Simulation summary

r2SCAN on HSE06 geometries gives substitutional Mg on the Hf site paired with a H interstitial (Mg(Hf)–H(i)) in monoclinic HfO2 (charge 0, spin 1/2, about C1 symmetry, nucleus: O with 1 H at 1.69 Å, 2 Hf at 2.06 to 2.10 Å and 1 Mg at 2.11 Å, 2.7 Å from the atom with the most spin) (remark: this charge is never the stable one) a quadrupole coupling eQVzz/h of ¹⁷O of 1.20 MHz and a net spin on the atom (in its Voronoi cell) of 0.041 electrons.

r2SCAN on HSE06 geometries gives an Ag interstitial (Ag(i)) in alpha-quartz SiO2 (No. 154) (charge 0, spin 1/2, about C2 symmetry, nucleus: O with 2 Si at 1.61 to 1.71 Å, 2.58 Å from the atom with the most spin, mean of 2 alike) (remark: this charge is never the stable one) a quadrupole coupling eQVzz/h of ¹⁷O of -4.74 MHz and a net spin on the atom (in its Voronoi cell) of 0.144 electrons.